Simulation summary

Q: What does r2SCAN give for antiperovskite Ca3PbO(100) surface (terminated by half a layer of Ca2O, with CaPb beneath, from the bulk band edges) (remark: The ionisation energy lies outside the usual range, so it may be wrong)?
A: The conduction band minimum below the vacuum level is 1.5 eV.

Q: What does HSE06 give for C migration by the vacancy mechanism in HfO2 (P21/c) (monoclinic, on O's site, paired with a vacancy of O, charge 0)?
A: The migration energy barrier along the [0 1 0] direction is 2.75 eV and the highest saddle-point energy for solute jumps is 2.75 eV.

Task: estimate the r2SCAN with HSE06 band edges result for a Pd vacancy defect in Ba2CaPd3O6 (Fmmm) (site 16n at 0.16 0 0.15) (remark: further charges may be stable).
Answer: double acceptor level (-/2-) above Ev 0.74 eV and double acceptor level (-/2-) below Ec 2.32 eV

Task: estimate the r2SCAN result for CaLaIr2Ga(011) surface (Imm2) (Ga-terminated, with Ir and Ca beneath and, on the other side, Ir-terminated, with La beneath).
Answer: average surface formation energy 1.19 J/m^2 and mean tensile surface stress averaged over in-plane directions 0.6 N/m

Q: What does r2SCAN give for arsenopyrite-type RuSbS(010) surface (SbS-terminated, with Ru beneath, from the bulk band edges)?
A: The conduction band minimum below the vacuum level is 4.2 eV.

Q: What does r2SCAN give for the complex formed by a Si vacancy defect and a H interstitial defect in hafnon (hafnium(IV) silicate) (remark: the host may rearrange around v_Si–H_i(0))?
A: The transition level (0/3-) above Ev is 1.77 eV.

Task: estimate the r2SCAN result for the (311) surface of rock-salt LaN (Fm-3m) (ending in half a plane of La over N).
Answer: direction-averaged surface stress (tensile positive) 0.6 N/m

Q: What does r2SCAN give for K4Nb2Si8O23(110) surface (P-1) (O-terminated, with K, KO, Si and O beneath)?
A: The out-of-plane displacement of outer oxygen atoms (positive away from the slab centre) is -0.71 Å.

Q: What does r2SCAN give for La2Ni4SnSb3(112) surface (P-4m2) (NiSb-terminated, with La2Ni2SnSb beneath)?
A: The E_surf is 0.9 J/m^2.

Task: estimate the r2SCAN result for CaNiGa6(001) surface (P4/mmm) (Ga-terminated, with 2 Ga beneath).
Answer: vacuum work function 4.7 eV

Task: estimate the r2SCAN+rVV10 result for CaAs(10-10) surface (P-62m) (Ca-terminated, with 2 As, Ca and Ca2As2 beneath).
Answer: E_surf 1.1 J/m^2

Task: estimate the RPA+ on r2SCAN's orbitals result for Na_i migration in anatase titanium(IV) oxide (+1 charge state) (remark: this method missed its lab check).
Answer: activation energy for 3D migration 0.52 eV